Computed values

crystal	symmetry	theory	result
AgHg2LuSe2S2	Cm	PBEsol	polycrystalline shear modulus in the Voigt-Reuss-Hill approximation 9.71 GPa; E$_{Hill}$ 26.39 GPa; ν$_{VRH}$ 0.360; aggregate compressional wave velocity V$_P$ 2.484 km/s; aggregate shear-wave velocity V$_S$ 1.163 km/s; Debye temperature from elastic wave velocities 131.2 K
Pd$_9$In$_2$Sn	P$\bar{3}$m1	PET-OMat-S (machine-learned potential)	polycrystalline shear modulus in the Voigt-Reuss-Hill approximation 40.53 GPa; E$_{Hill}$ 111.0 GPa; frequency of the highest optical mode at Γ in the computed cell 188.2 1/cm; ΔE$_{mix}$ vs. Pm$\bar{3}$m Pd$_3$Sn and Pm$\bar{3}$m Pd$_3$In -4.413 meV atom⁻¹; ν$_{VRH}$ 0.369; aggregate compressional wave velocity V$_P$ 4.215 km/s